Mg2AuRh (P4/mmm); PBEsol; elastic constant C33: 128.1 GPa; elastic constant C44: 79.62 GPa; Drude plasma energy (mean over directions): 4.848 eV; Drude plasma energy (in the basal plane): 4.614 eV; Drude plasma energy (along c): 5.285 eV; resistivity times mean free path, ρλ (mean over directions): 17.21 10⁻¹⁶ Ω m²
AlTe (aluminum monotelluride) (R3m); B3LYP; theoretical band gap: 2.1 eV
Sr2MgCd3In2Sn2 (C2); vdW-DF-cx (remark: doubtful: it includes the strain energy of another functional's geometry); energy of mixing from SrMg2InSn and SrCd2InSn in the I4mm structure: -5.711 meV/atom
Zr2Ti3MoC6 (P4/mmm); HSE06; volume: 11 Å³ per atom
Ti3MoRu4 (Pmmm); PET-MAD-S 1.6 (machine-learned potential); energy of formation: -0.6 eV per atom
ZrTaIr2 (Pm); SG4; density of states within about 0.2 eV of the Fermi level: 0.618 states/eV per atom; mean Fermi velocity: 3.843 10⁵ m/s
GeSi7 (P-4m2), biaxially strained by +3% in the (001) plane; PET-OMat-S (machine-learned potential); volume: 22 Å³ per atom
KHCl2 (I4/mcm); r²SCAN+D4; energy of formation: -1.5 eV per atom